| crystal | space group | case | method | result |
|---|---|---|---|---|
| In2SeS | R3m | - | PBEsol+D3 | me* 0.08 m0 |
| LiYSeTe | P3m1 | - | PET-MAD-S 1.6 (machine-learned potential) | G_VRH 13.76 GPa; E_Hill 36.53 GPa; stiffness matrix element C11 70.71 GPa; stiffness matrix element C12 22.96 GPa; stiffness matrix element C13 20.60 GPa; stiffness matrix element C33 51.34 GPa |
| Ga2SSe2 | #44 | (001) plane strained biaxially by -1% | M06 | calculated minimum direct band gap 3.102 eV |
| HfRu2In | #71 | - | DFT (PBEsol) | volume per atom 16.3 Å^3/atom |